## NaTaSe2 (P63/mmc)
r2SCAN+rVV10 results
calculated band gap: 0.69 eV

## Bi11AsF36 (C2)
r2SCAN0 results
net moment: 0.00 μB per atom